DFT results

Task: estimate the r²SCAN result for Nb9Ta2 [C2/m] (remark: metallic, and in good metals electrons carry most of the heat).
Answer: K/G 5.56, longitudinal wave velocity 4.71 km s⁻¹, S-wave velocity V_S 1.80 km s⁻¹, mean sound velocity v_m 2.04 km s⁻¹, T_D 231 K and minimum lattice thermal conductivity 0.67 W m⁻¹ K⁻¹

Task: estimate the r2SCAN+rVV10 result for SrPd2Bi2 [P21/m].
Answer: C44 17.3 GPa, C55 16.3 GPa, C66 15.1 GPa, C15 4.6 GPa, C25 -3.1 GPa and C35 -0.3 GPa